Simulation summary

- MoB$_2$ (I4$_1$/amd): r2SCAN D$_{calc}$ 7.51 g/cc, decomposition energy (negative if stable) 171 meV/atom, cohesive energy per atom 6.28 eV atom⁻¹, DOS at the Fermi level 0.40 per eV per atom [experiment: MoB2 (phase not stated): density = 7.8 g/cm³, cohesive energy = 446.1 kcal/mol (derived from formation enthalpy at 298 K)]
- Ti$_3$ZrO$_8$ (P2/c): HSE06 (remark: without LO-TO splitting) highest-frequency Γ mode without LO–TO splitting 847 cm^-1
- Ti12Ir3Si (Fm-3): PBEsol calculated band gap 0.0 eV
- La$_2$B$_8$O$_{15}$ (P2/c): HSE06 calculated band gap 7.1 eV
- CuAu3Ga3AlTe8 (P-4): r2SCAN+rVV10 phonon MFP at 50% of cumulative κ$_L$ at 300 K from the Boltzmann transport equation with r2SCAN 5.4 nm, direction-averaged phonon thermal conductivity of the isotopically pure crystal at 300 K from the Boltzmann transport equation with r2SCAN 0.43 W m⁻¹ K⁻¹, 4ph scattering rate Γ$_{4ph}$ normalised by the total rate for heat-carrying modes at 300 K (BTE with r2SCAN force constants) 30.5 %
- Sn$_3$Os$_4$Ru$_4$W$_{12}$Ta$_4$Ti$_3$ (Cmmm): r2SCAN G-modulus 138 GPa, E-modulus 355 GPa
- RbTl2LaSeS2 (P21/m), (001) surface: r2SCAN+rVV10 specific surface energy 0.2 J/m2
- 9R perovskite BaSiO$_3$: r2SCAN maximum directional lattice thermal conductivity at 300 K from the Boltzmann transport equation with r2SCAN 5.80 W m⁻¹ K⁻¹